Simulation summary

conversion of Al(OH)2(OAl(OH)2(H2O))(H2O) into AlCl(OH)2(H2O) and Al(OH)3(H2O) by reaction with HCl in water, undissociated species, c = 1 mol/L, pure H2O as implicit solvent only
functional: DLPNO-CCSD(T)/CBS//B3LYP-D4 plus ωB97M-V/SMD solvation
remark: checked against only a few measurements
Gibbs energy of reaction at 25 °C: -3.4 kJ/mol

aqueous-phase reaction between H2O2 and Sn(OH)3(OIn(OH)2(H2O)) producing In(OH)2(OOH)(H2O) and Sn(OH)4, undissociated species, c = 1 mol/L, pure H2O as implicit solvent only
functional: r2SCAN-D4/SMD//B3LYP-D4
remark: checked against only a few measurements
Gibbs energy of reaction at 25 °C: 10.5 kJ/mol

the aqueous reaction H2O + SiCl(SiH3)3 → HCl + Si(OH)(SiH3)3, undissociated molecules at 1 mol/L in pure water, no explicit solvent
functional: ωB97M-V/SMD//B3LYP-D4
remark: checked against only a few measurements
Gibbs energy of reaction at 25 °C: 22.1 kJ/mol
electronic energy of reaction: 36.6 kJ/mol

aqueous-phase reaction between HF and Hf(OH)3(OAl(OH)2(H2O)) producing Al(OH)3(H2O) and HfF(OH)3, undissociated species, c = 1 mol/L, pure H2O as implicit solvent only
functional: LC-ωPBE-D3(BJ)/SMD//B3LYP-D4
remark: checked against only a few measurements; the continuum hydrates HF too weakly
Gibbs energy of reaction at 25 °C: -43.0 kJ/mol

aqueous reaction H3PO4 + In(OH)2(OGa(OH)2(H2O))(H2O) → P(O)(OH)2(OIn(OH)2(H2O)) + Ga(OH)3(H2O), undissociated species, c = 1 mol/L, pure H2O as implicit solvent only
functional: ωB97M-V/C-PCM//B3LYP-D4
remark: checked against only a few measurements
Gibbs energy of reaction at 25 °C: 4.4 kJ/mol

aqueous reaction with reactants H2O and Ge(OH)2(GeH3)2 and products GeH4 and Ge(OH)3(GeH3), undissociated species, c = 1 mol/L, pure H2O as implicit solvent only
functional: ωB97M-V/C-PCM//B3LYP-D4
remark: checked against only a few measurements
Gibbs energy of reaction at 25 °C: -28.3 kJ/mol

aqueous reaction with reactants H2O2 and Si(OH)(AsH2)(SiH3)2 and products H2O and Si(OH)(AsH2)(SiH3)(OSiH3), undissociated species, c = 1 mol/L, pure H2O as implicit solvent only
functional: ωB97M-V/SMD//B3LYP-D4
remark: checked against only a few measurements
Gibbs energy of reaction at 25 °C: -522.8 kJ/mol
electronic energy of reaction: -540.4 kJ/mol

conversion of Y(OH)2(OYF(OH)(H2O))(H2O) into YF(OH)2(H2O) and Y(OH)3(H2O) by reaction with H2O in water, undissociated species, c = 1 mol/L, pure H2O as implicit solvent only
functional: ωB97M-V/SMD//B3LYP-D4
remark: checked against only a few measurements
Gibbs energy of reaction at 25 °C: 39.3 kJ/mol
electronic energy of reaction: 70.7 kJ/mol

the aqueous reaction H3PO4 + Mo(O)2(OH)(OMo(O)2(OH)) → P(O)(OH)2(OMo(O)2(OH)) + Mo(O)2(OH)2, undissociated molecules at 1 mol/L in pure water, no explicit solvent
functional: DLPNO-CCSD(T)/CBS//B3LYP-D4 plus ωB97M-V/SMD solvation
remark: checked against only a few measurements
Gibbs energy of reaction at 25 °C: 18.6 kJ/mol

the aqueous reaction Cl2 + Ge(OH)2(GeH3)2 → GeH3Cl + GeCl(OH)2(GeH3), undissociated molecules at 1 mol/L in pure water, no explicit solvent
functional: ωB97M-V/SMD//B3LYP-D4
remark: checked against only a few measurements
Gibbs energy of reaction at 25 °C: -321.3 kJ/mol
electronic energy of reaction: -322.0 kJ/mol

the aqueous reaction NH2OH + Si(OH)(OSiH3)3 → Si(OH)(ONH2)(OSiH3)2 + SiH3(OH), undissociated molecules at 1 mol/L in pure water, no explicit solvent
functional: r2SCAN-D4/SMD//B3LYP-D4
remark: checked against only a few measurements
Gibbs energy of reaction at 25 °C: 15.3 kJ/mol

aqueous reaction with reactants H2O and SiH3(GeH3) and products SiH2(OH)(GeH3) and H2, undissociated species, c = 1 mol/L, pure H2O as implicit solvent only
functional: r2SCAN-D4/SMD//B3LYP-D4
remark: checked against only a few measurements
Gibbs energy of reaction at 25 °C: -54.0 kJ/mol

aqueous reaction with reactants HCl and In(OH)2(AsH2)(H2O) and products AsH3 and InCl(OH)2(H2O), undissociated species, c = 1 mol/L, pure H2O as implicit solvent only
functional: ωB97M-V/C-PCM//B3LYP-D4
remark: checked against only a few measurements
Gibbs energy of reaction at 25 °C: -47.3 kJ/mol

the aqueous reaction Si(OH)3(CH3) + H3PO4 → Si(OH)2(CH3)(OP(O)(OH)2) + H2O, undissociated molecules at 1 mol/L in pure water, no explicit solvent
functional: r2SCAN-D4/SMD//B3LYP-D4
remark: checked against only a few measurements
Gibbs energy of reaction at 25 °C: 1.5 kJ/mol

aqueous reaction with reactants Si(OH)(CH3)(SiH3)2 and H2O and products Si(OH)2(CH3)(SiH3) and SiH4, undissociated species, c = 1 mol/L, pure H2O as implicit solvent only
functional: ωB97M-V/SMD//B3LYP-D4
remark: checked against only a few measurements
Gibbs energy of reaction at 25 °C: -117.0 kJ/mol
electronic energy of reaction: -101.9 kJ/mol

the aqueous reaction Si(NH2)(NHSiH3)3 + H2O2 → NH3 + Si(OOH)(NHSiH3)3, undissociated molecules at 1 mol/L in pure water, no explicit solvent
functional: PBE0-D3(BJ)/SMD//B3LYP-D4
remark: checked against only a few measurements
Gibbs energy of reaction at 25 °C: -29.2 kJ/mol

the aqueous reaction HF + H10OSi5 (SMILES O[SiH]1[SiH2][SiH2][SiH2][SiH2]1) → SiHF(OH)(SiH2SiH2SiH2SiH3), undissociated molecules at 1 mol/L in pure water, no explicit solvent
functional: r2SCAN-D4/SMD//B3LYP-D4
remark: checked against only a few measurements; the continuum hydrates HF too weakly
Gibbs energy of reaction at 25 °C: -118.2 kJ/mol

reaction H3PO4 + SiH2(SiH3)2 → P(O)(OH)2(OSiH(SiH3)2) + H2 in aqueous solution, undissociated species, c = 1 mol/L, pure H2O as implicit solvent only
functional: LC-ωPBE-D3(BJ)/SMD//B3LYP-D4
remark: checked against only a few measurements
Gibbs energy of reaction at 25 °C: -39.2 kJ/mol

aqueous reaction with reactants Si(NH2)3(OSiH3) and H2O and products Si(OH)(NH2)3 and SiH3(OH), undissociated species, c = 1 mol/L, pure H2O as implicit solvent only
functional: ωB97M-V/SMD//B3LYP-D4
remark: checked against only a few measurements
Gibbs energy of reaction at 25 °C: 6.8 kJ/mol
electronic energy of reaction: 20.9 kJ/mol

aqueous reaction with reactants Si(CH3)(NH2)2(NHSiH3) and H2O and products Si(OH)(CH3)(NH2)2 and SiH3(NH2), undissociated species, c = 1 mol/L, pure H2O as implicit solvent only
functional: LC-ωPBE-D3(BJ)/SMD//B3LYP-D4
remark: checked against only a few measurements
Gibbs energy of reaction at 25 °C: -37.4 kJ/mol

aqueous reaction Si(NH2)3(N(CH3)(SiH3)) + H3PO4 → SiH3(NHCH3) + Si(NH2)3(OP(O)(OH)2), undissociated species, c = 1 mol/L, pure H2O as implicit solvent only
functional: ωB97M-V/C-PCM//B3LYP-D4
remark: checked against only a few measurements
Gibbs energy of reaction at 25 °C: -71.9 kJ/mol

aqueous-phase reaction between H2O2 and Hf(OH)3(OHfF(OH)2) producing HfF(OH)2(OOH) and Hf(OH)4, undissociated species, c = 1 mol/L, pure H2O as implicit solvent only
functional: DLPNO-CCSD(T)/CBS//B3LYP-D4 plus ωB97M-V/SMD solvation
remark: checked against only a few measurements
Gibbs energy of reaction at 25 °C: 5.6 kJ/mol

the aqueous reaction H2O2 + Si(OH)(GeH3)(SiH3)2 → H2O + Si(OH)(SiH3)2(OGeH3), undissociated molecules at 1 mol/L in pure water, no explicit solvent
functional: r2SCAN-D4/SMD//B3LYP-D4
remark: checked against only a few measurements
Gibbs energy of reaction at 25 °C: -433.3 kJ/mol

aqueous-phase reaction between HF and Si(OH)(NH2)2(N(SiH3)2) producing SiF(OH)(NH2)2 and SiH3(NHSiH3), undissociated species, c = 1 mol/L, pure H2O as implicit solvent only
functional: LC-ωPBE-D3(BJ)/SMD//B3LYP-D4
remark: checked against only a few measurements; the continuum hydrates HF too weakly
Gibbs energy of reaction at 25 °C: -76.1 kJ/mol